Simulation summary

formula & space group & system & theory & remark & isotropic hf interaction constant a of ⁶⁹Ga [MHz] & b(⁶⁹Ga) (axial hf term, A∥ = a + 2b) [MHz] \\
\hline
wurtzite GaN & P63mc & Cr on Ga's site, charge 0, spin 3/2, about C1 symmetry, nucleus: Ga with 4 N at 1.94 to 1.96 Å, 3.16 Å from the atom with the most spin & DD-PBE0 on HSE06 geometries & the isotropic part lacks core polarization & 18.8 & 1.06 \\
ZnGaInO₄ & P2/m & magnesium–oxygen complex (Mg_{Zn}–Oᵢ), Ga and Zn ordered in rows, charge +1, spin 1/2, about Cs symmetry, nucleus: Ga with 5 O at 1.86 to 2.21 Å, 3.57 Å from the atom with the most spin, mean of 2 alike & r²SCAN on HSE06 geometries & the isotropic part lacks core polarization; in a test radical the isotropic part was over 25% off the all-electron value & -7.73 & 0.32 \\
β-Ga2O3 & C2/m & vacancy of Ga, charge 0, spin 1/2, on the Ga site with 4 O at a mean 1.84 Å, about C1 symmetry, nucleus: Ga with 6 O at 1.92 to 2.20 Å, 2.2 Å from the atom with the most spin & DD-PBE0 on HSE06 geometries & this charge is never the stable one; the isotropic part lacks core polarization & -17.8 & 0.65 \\
zinc-blende GaAs & F4̄3m & phosphorus at the gallium position (P_{Ga}), charge +1, spin 1/2, about C3v symmetry, nucleus: Ga with 4 As at 2.45 to 2.46 Å, 6.16 Å from the atom with the most spin, mean of 6 alike & PBEsol on HSE06 geometries & the isotropic part lacks core polarization & 58.6 & 1.41 \\
cubic GaP & - & gallium vacancy (V_{Ga}), charge 0, spin 3/2, about Td symmetry, nucleus: Ga with 4 P at 2.36 to 2.38 Å, 2.36 Å from the atom with the most spin, mean of 12 alike & HSE06 & the isotropic part lacks core polarization & -10.7 & 1.67 \\
diamond cubic Si & Fd-3m & Ga on Si's site next to Ga on Si's site, charge -1, spin 1/2, about D3d symmetry, nucleus: Ga with 3 Si at 2.38 Å and 1 Ga at 2.59 Å, part of the defect and with the most spin, mean of 2 alike & r²SCAN on HSE06 geometries & the isotropic part lacks core polarization; in a test radical the isotropic part was over 25% off the all-electron value & 7.49 & 77.0 \\